compound & symmetry & theory & remark & highest Γ-point phonon frequency [cm^-1] \\
\hline
Ag1 Au1 Ge1 Te4 Zn1 & I$\bar{4}$, tetragonal & LDA & without LO-TO splitting & 215 \\